{"formula": "SiHCl₃* → SiCl₃* + H* on the Si-terminated tetragonal MoSi₂(112) surface with 2.4 (CH₃)₃CN/nm² preadsorbed", "case": "cell cross-section 1.65 nm^2", "xc": "rev-vdW-DF2", "remark": "the barrier may be too low, as DFT didn't follow the whole path", "stretched Si-H bond length in the TS geometry (bond breaking) [angstrom]": 1.97, "imaginary frequency of the transition state (magnitude, rigid slab) [cm^-1]": 788, "q_Bader(ads) at the TS [e]": -0.54, "E_ZPE(TS) − E_ZPE(IS) [eV]": -0.14}
{"formula": "the reaction Si3H8* → SiH3SiH2SiH2* + H* on Si-terminated TaSi2(10-12) precovered with 9.2 Cl per nm²", "case": "1.53 nm² cell", "xc": "rev-vdW-DF2", "remark": "the layer has a lower arrangement that the search missed; the surface itself rearranges; the layer rearranges into a higher form than its reference, and a lower one may exist; may include a further rebuilding of the surface; the layer is metastable; getting through the layer probably has a higher barrier", "stretched Si-H bond length in the TS geometry (bond breaking) [angstrom]": 1.97, "imaginary frequency of the transition state (magnitude, rigid slab) [cm^-1]": 319, "q_Bader(ads) at the TS [e]": -0.39, "E_ZPE(TS) − E_ZPE(IS) [eV]": -0.05}
{"formula": "the reaction SiH2Cl2* → SiHCl2* + H* on Si-terminated PtSi(011) (axes b < a < c) precovered with 3.8 CH2CHCH2 per nm²", "case": "1.58 nm² cell", "xc": "rev-vdW-DF2", "stretched Si-H bond length in the TS geometry (bond breaking) [angstrom]": 1.63, "imaginary frequency of the transition state (magnitude, rigid slab) [cm^-1]": 92, "q_Bader(ads) at the TS [e]": -0.02, "E_ZPE(TS) − E_ZPE(IS) [eV]": -0.04}
{"formula": "surface reaction SiH₃Cl* → SiH₂Cl* + H* over CoSi(100) (Co/Si termination) at a Me-amd coverage of 3.2 per nm²", "case": "1.56 nm² cell, Me-amd: N,N'-dimethylacetamidinate", "xc": "rev-vdW-DF2", "remark": "the layer has a lower arrangement that the search missed; the surface itself rearranges; the layer rearranges into a higher form than its reference, and a lower one may exist", "stretched Si-H bond length in the TS geometry (bond breaking) [angstrom]": 2.58, "imaginary frequency of the transition state (magnitude, rigid slab) [cm^-1]": 445, "q_Bader(ads) at the TS [e]": -0.42, "E_ZPE(TS) − E_ZPE(IS) [eV]": -0.07}
{"formula": "Si₃H₈* → SiH₃SiHSiH₃* + H* on I-precovered, Si-terminated Mo₃Si(110) (5.9 I/nm²)", "case": "cell cross-section 1.35 nm^2", "xc": "rev-vdW-DF2", "remark": "the layer rearranges into a higher form than its reference, and a lower one may exist", "stretched Si-H bond length in the TS geometry (bond breaking) [angstrom]": 2.24, "imaginary frequency of the transition state (magnitude, rigid slab) [cm^-1]": 432, "q_Bader(ads) at the TS [e]": -0.36, "E_ZPE(TS) − E_ZPE(IS) [eV]": -0.04}
{"formula": "cleavage of adsorbed SiH₃CH₃ to adsorbed SiH₂CH₃ plus adsorbed H on Ni/Si-terminated NiSi(111) precovered to 1.9 dmap per nm²", "case": "1.54 nm² cell, dmap: 1-dimethylamino-2-propoxide", "xc": "rev-vdW-DF2", "remark": "the layer has a lower arrangement that the search missed; the saddle has no imaginary mode on a rigid slab; the barrier may be too low, as DFT didn't follow the whole path", "stretched Si-H bond length in the TS geometry (bond breaking) [angstrom]": 1.87, "q_Bader(ads) at the TS [e]": -0.05, "E_ZPE(TS) − E_ZPE(IS) [eV]": -0.03}